Crystal & Symmetry & Functional & Result \\
\hline
Hf4In5Ga2 & P2/m & r²SCAN & mean interband ε2 from 800 to 2500 nm 35 \\
orthorhombic FrCuInF$_{6}$ & Imma, orthorhombic & r²SCAN & distance to the next valence band of its spin 0.65 eV \\
monoclinic SrZnIn & C2/m, monoclinic & r²SCAN & states at the Fermi level 0.51 per eV per atom \\
hexagonal Ba$_{5}$P$_{3}$H & P6$_{3}$/mcm, hexagonal & r2SCAN+rVV10 & electron effective mass 0.55 m_e \\
ilmenite NiTiO3 & R-3 & r2SCAN+U & quadrupole coupling size (Ti) 18.4 MHz; highest NQR line (Ti) 3.95 MHz; field gradient Vzz (O) -3.14 ×10²¹ V/m²; field gradient's asymmetry (O) 0.64; quadrupole coupling size (O) 1.94 MHz; highest NQR line (O) 0.546 MHz \\
HgIn2NpCl6 & R3 & r2SCAN+U & volume 37.0 Å³/atom \\
YRhBC & P4/nmm & r²SCAN & width of hyperbolic range 0.00 eV; mean interband ε2 from 800 to 2500 nm 22 \\
tetragonal LaCuGa$_{2}$Al$_{4}$ & P4/mmm, tetragonal & r²SCAN & shear modulus 56.8 GPa; Young's modulus 140 GPa; Poisson ratio 0.23; density 5.05 g/cm³; hydrostatic bulk modulus 87.2 GPa; universal anisotropy index 0.26 \\